First-principles data

According to r2SCAN, CoCuNiW (space group #47) has a N(E) within ~0.2 eV of EF of 1.486 states/eV per atom, an average Fermi velocity of 2.275 10⁵ m/s, a Hill shear modulus of 46.88 GPa, a Young's modulus (Voigt–Reuss–Hill average) of 132.4 GPa, a Poisson's ratio (Hill) of 0.412 and a polycrystalline longitudinal elastic wave velocity vl of 4.966 km/s. At the GAM level, Al8NiTa2Ti (space group #69) (Fmmm order with 100% unlike pairs) shows a N(E) within ~0.4 eV of EF of 0.443 states/eV per atom. At the WC level, GeMg6O8 (space group #225) shows a harmonic mean of the directional hole effective masses of 2.466 m_e. At the PBEsol0 level, chalcopyrite As2CdSi (space group #122) (at 4 GPa) shows a calculated band gap of 2.23 eV. When As2CdSi (chalcopyrite, I-42d) at ambient pressure is measured, the band gap is 1.55 eV.